Calculated properties

With HSE06, we obtain for Be2AlSbTe2 (Imm2, No. 44) a calculated energy gap of 1.99 eV.
With r2SCAN+rVV10, we obtain for SnMoO4F2 (P21/m, No. 11) a calculated energy gap of 3.19 eV.
With HSE06, we obtain for RbSr2Co5Ge5 (P4/nmm, No. 129) a calculated energy gap of 0.00 eV.
Calculations on LaBiHfO6 (P312, No. 149) with HSE06 yield a calculated energy gap of 3.45 eV.
Calculations on K5AgPb3I12 (Pm, No. 6) with HSEsol yield a calculated energy gap of 3.48 eV.
Calculations on LiAgAu2Ti2O6 (Ama2) with HSE06 yield a calculated energy gap of 1.97 eV.
With HSE06, we obtain for KGdAc2O4I2 (P4/mmm) a calculated energy gap of 3.57 eV.
With HSE06, we obtain for BaPtTeO6 (P312) a calculated energy gap of 4.04 eV.
Calculations on Cs36TlBr39 (Pmm2) with HSE06 yield a calculated energy gap of 2.23 eV.
With DD-RSH-CAM with spin-orbit coupling, we obtain for LiBiSe2 (R-3m, No. 166) a calculated energy gap of 0.88 eV.
With HSE06+D3, we obtain for HgZnAsI (Pmma, No. 51) a calculated energy gap of 2.29 eV.
With r2SCAN+rVV10, we obtain for La7SbO12 (R-3) a calculated energy gap of 2.63 eV.